First-principles data

Task: estimate the RPBE on rescaled r2SCAN geometries result for a freestanding 3.15-nm-thick (100)-oriented thin film of PtAl2 [No. 225] (21 atomic layers, both faces Al-terminated, 300 K, current along [001]) (remark: not checked against measurements).
Answer: ballistic-limit G/W (chemical potential shift Δμ = -0.2 eV) 33.2 G₀/nm, ballistic-limit G/W (chemical potential shift Δμ = -0.1 eV) 32.8 G₀/nm, ballistic-limit G/W (chemical potential shift Δμ = +0.1 eV) 32.1 G₀/nm and ballistic-limit G/W (chemical potential shift Δμ = +0.2 eV) 32.8 G₀/nm

Task: estimate the r2SCAN+rVV10 on rev-vdW-DF2 geometries result for an ordered monolayer of the phosphonic acid C11H26NO3P (R-PO(OH)2 → RPO3H* + ½ H2, R = 11-aminoundecyl) on bare Ir(111) (5.24 molecules per nm², 1 per cell) (remark: this kind of calculation missed its lab check; such changes were mostly too negative).
Answer: Φ_coated − Φ_uncoated -3.02 eV

Task: estimate the r2SCAN meta-GGA result for interstitial Br in rutile GeO2 [P42/mnm] (in the lowest form on its migration path) (remark: not checked against measurements).
Answer: lowest principal value of the defect elastic dipole, q = +1, Fermi energy at the valence-band maximum (expansion positive) 31.0 eV, intermediate principal value of the elastic dipole tensor (positive = expansive) for charge state +1, Fermi level at the VBM 41.5 eV and highest principal component of the elastic dipole tensor, P_max (charge state +1, Fermi level at the valence band maximum, positive for expansion of the host) 46.7 eV

Task: estimate the r2SCAN+rVV10//rev-vdW-DF2 result for CH3CHCH3(a) → CH3CHCH2(a) + H(a) on TiN(100)-N/Ti (remark: the same calculation in rev-vdW-DF2 missed its lab check).
Answer: activation energy from the adsorbed reactant 1.35 eV